Calculated properties

| compound | symmetry | case | method | maximum local spin moment [μ_B] | strain energy Es [meV per atom] | mean in-plane stress σ∥ (positive = tensile) [GPa] |
|---|---|---|---|---|---|---|
| InMnGaF6 | P312 | +1.5% biaxial strain in the (0001) plane | PBEsol | 4.368 | 2.085 | 1.371 |